DFT results

Task: estimate the HSE06 result for Au substituting for Ni in γ′-Ni3Al (Pm-3m) (1 in 24).
Answer: density of states within about 0.4 eV of the Fermi level 0.238 states/eV per atom, spin polarisation near the Fermi level 8.97 %, net spin moment of the cell 10.08 μB and largest spin moment on one atom 0.639 μB

Task: estimate the PBEsol result for tetragonal ZrCoGe (P4/nmm).
Answer: lattice constant a 3.789 Å, lattice constant c 6.389 Å, density 8.065 g/cm³, mean distance to the nearest neighbour 2.513 Å and shortest distance between two atoms 2.398 Å